Computed values

Within PBE, a sheet of AlIn4GaTe3Se3 (+0.75% biaxial strain in its plane) is found to have a m_h* (harmonic average over directions) of 2.409 m_0, an E_strained − E_unstrained of 0.831 meV/atom and a mean in-plane stress (σ_xx + σ_yy)/2 (negative in compression) of 0.462 N/m.